An N vacancy (charge -1; 3.2 Å into the amorphous Si2N2O from the interface; nearest its centre are Si at 1.0 Å, Si at 1.6 Å and Si at 2.0 Å) in a stack of Si2N2O on Si(001) was studied in PBEsol on HSE06 geometries (remark: atoms' shifts narrowly missed their lab check; one small model of the interface), where its initial-state contribution to the defect-induced Si 2p binding-energy shift of an atom 1.0 Å from the defect's center equals -0.94 eV, its initial-state contribution to the defect-induced Si 2p binding-energy shift of an atom 1.6 Å from the defect's center equals -0.29 eV, its initial-state contribution to the defect-induced Si 2p binding-energy shift of an atom 2.0 Å from the defect's center equals -1.00 eV, its initial-state contribution to the defect-induced N 1s binding-energy shift of an atom 2.4 Å from the defect's center equals -0.37 eV, its initial-state contribution to the defect-induced N 1s binding-energy shift of an atom 2.5 Å from the defect's center equals 0.14 eV and its initial-state contribution to the defect-induced O 1s binding-energy shift of an atom 2.6 Å from the defect's center equals -0.29 eV.

Interstitial O (charge 0; 0.5 Å into the Si from the interface; nearest its centre are O at 0.0 Å, Si at 1.6 Å and Si at 1.7 Å) in a stack of Si₄O₅N₂/Si(001) interface was studied in PBEsol on HSE06 geometries (remark: atoms' shifts narrowly missed their lab check; one small model of the interface), where its initial-state contribution to the defect-induced Si 2p binding-energy shift of an atom 3.5 Å from the defect's center equals 0.07 eV and its defect-induced initial-state Si 2p binding-energy shift averaged over 2 atoms 3.6 Å from the defect center equals 0.01 eV.

A Si dangling bond (backed by two Si and one O) with added F (charge 0; 0.2 Å into the amorphous SiO2 from the Si/SiO2 interface at the channel's lower face; nearest its centre are F at 0.8 Å, Si at 0.8 Å and O at 2.0 Å) in a stack of HfO₂ on Si(001) with a nitrided SiO₂ interfacial layer was studied in PBEsol on HSE06 geometries (remark: atoms' shifts narrowly missed their lab check; one small model of the interface), where its initial-state contribution to the defect-induced Si 2p binding-energy shift of an atom 0.8 Å from the defect's center equals 0.63 eV, its initial-state contribution to the defect-induced O 1s binding-energy shift of an atom 2.0 Å from the defect's center equals 0.12 eV, its defect-induced initial-state Si 2p binding-energy shift averaged over 2 atoms 2.7 Å from the defect center equals 0.00 eV, its initial-state contribution to the defect-induced Si 2p binding-energy shift of an atom 3.6 Å from the defect's center equals 0.06 eV, its initial-state contribution to the defect-induced O 1s binding-energy shift of an atom 3.6 Å from the defect's center equals -0.08 eV and its initial-state contribution to the defect-induced O 1s binding-energy shift of an atom 3.8 Å from the defect's center equals 0.00 eV.

Interstitial H (charge -1; 8.9 Å into the Si0.75Ge0.25 from the interface; nearest its centre are H at 0.0 Å, Si at 1.7 Å and Si at 2.4 Å) in a stack of SiO₂ on Si₀.₇₅Ge₀.₂₅(001) pseudomorphic to Si was studied in PBEsol on HSE06 geometries (remark: atoms' shifts narrowly missed their lab check; one small model of the interface; the alloy is an ordered stand-in), where its initial-state contribution to the defect-induced Si 2p binding-energy shift of an atom 1.7 Å from the defect's center equals -0.43 eV, its defect-induced initial-state Si 2p binding-energy shift averaged over 2 atoms 2.4 Å from the defect center equals -0.30 eV, its defect-induced initial-state Si 2p binding-energy shift averaged over 2 atoms 2.6 Å from the defect center equals -0.42 eV, its initial-state contribution to the defect-induced Ge 2p binding-energy shift of an atom 2.6 Å from the defect's center equals -0.30 eV, its initial-state contribution to the defect-induced Si 2p binding-energy shift of an atom 2.7 Å from the defect's center equals -0.26 eV and its initial-state contribution to the defect-induced Si 2p binding-energy shift of an atom 2.8 Å from the defect's center equals -0.37 eV.